GGA-PBE run on NbMo₂Al (space group Ama2) (remark: doubtful: it includes the strain energy of another functional's geometry) finished: formation energy = -0.24 eV per atom
PBE+D3(BJ) run on Ta₂ZnS₄ (space group P3̄m1) finished: formation energy = -0.98 eV per atom
MACE-MPA-0 (machine-learned potential) run on AlB₃N₄ (space group P4̄3m) finished: formation energy = -1.02 eV per atom
GGA-PBEsol run on NaInTe₂ (space group I4/mcm) finished: formation energy = -0.56 eV per atom
GGA-PBE run on CdHg₃STe₃ (space group Pmm2) finished: formation energy = -0.21 eV per atom
DFT-LDA run on BN (space group Fmm2), 2D sheet, 1 layer (remark: doubtful: it includes the strain energy of another functional's geometry) finished: formation energy = -1.48 eV per atom
r²SCAN run on ordered Cs₀.₂₅K₀.₇₅Br (space group Im3̄m) (remark: doubtful: it includes the strain energy of another functional's geometry) finished: formation energy = -2.03 eV per atom
MACE-MPA-0 (machine-learned potential) run on Sn3Ge2Si4C3 (space group Cm) (remark: doubtful: it relaxed to a cell whose proportions differ from the given one's by over 8%) finished: formation energy = 0.36 eV per atom